DFT results

SrPdAgIn in R3m, rhombohedral was studied in r2SCAN, where its ⟨q_Bader⟩(Sr) equals 1.40 e, its ⟨q_Bader⟩(Pd) equals -0.94 e, its ⟨q_Bader⟩(Ag) equals -0.58 e and its ⟨q_Bader⟩(In) equals 0.12 e.

RhIrAs6 in C2/m, monoclinic was studied in r2SCAN, where its ⟨q_Bader⟩(Rh) equals -0.12 e, its ⟨q_Bader⟩(Ir) equals -0.26 e and its ⟨q_Bader⟩(As) equals 0.06 e.